Calculated properties

La2STeH2 in P-3m1, +3% uniaxial strain along [1-100], other dimensions held | DFT-r2SCAN | average electron effective mass: 0.41 mₑ